Computed values

Calculations on a 6-layer stack of MoS2 in AbA BcB CaC BcB CaC BcB stacking (sites lettered from the bottom, anions in capitals) with rev-vdW-DF2 (remark: not checked against measurements) yield a spacing between the facing atomic planes of layers 1 and 2 (from the bottom) of 3.016 Å, a spacing between the facing atomic planes of layers 2 and 3 (from the bottom) of 3.015 Å, a spacing between the facing atomic planes of layers 3 and 4 (from the bottom) of 3.016 Å, a spacing between the facing atomic planes of layers 4 and 5 (from the bottom) of 3.016 Å and a spacing between the facing atomic planes of layers 5 and 6 (from the bottom) of 3.016 Å.